First-principles data

Ag2ZrF7 [P2_1/c] was studied in r2SCAN+rVV10, where its formation energy equals -2.67 eV/atom.